r²SCAN+rVV10 predicts that a stack of two identically oriented 1H-WSe2 monolayers with no lateral offset (P = 2 GPa along the layer normal, ABC notation starting at the bottom, uppercase for anion sites) (remark: not checked against measurements) has an energy (enthalpy) relative to AbA BcB stacking of 135.98 meV per unit cell and an interlayer spacing between the facing atomic planes of 3.611 Å.